Calculated properties

Task: estimate the DFT (r2SCAN) result for Co1 Ni1 Si2 Zr1 (space group I-4m2).
Answer: maximum ρλ over the transport axes 25.4 ×10⁻¹⁶ Ω m²

Q: What does DFT (r2SCAN) give for Ba5 N1 Pd1 (space group C2/c)?
A: The maximum ρλ over the transport axes is 104 ×10⁻¹⁶ Ω m² and the charge-current spin polarization Pj is -2 %.